Calculated properties

Si substituting for Al at the Σ3 (112)[1-10] symmetric tilt grain boundary in L12 Al3Sc, solute coverage of 0.61 nm⁻² by RPBE (remark: not checked against measurements) => segregation energy from the same sort of site in bulk Al3Sc (negative if bound) (most stable site) -0.58 eV